Calculated properties

crystal & symmetry & case & theory & remark & result \\
\hline
Ag3PSe4 & Pmn2_1 & -0.8% (100) biaxial strain & HSE06 & doubtful: this method may have relaxed the cell to another structure than the given one & calculated band gap 1.41 eV \\
La3Ag2NiGa2Sn & Imm2 & - & PBEsol & - & density of states within about 0.4 eV of the Fermi level 0.679 states/eV per atom; energy relative to the Amm2 order 4.629 meV/atom \\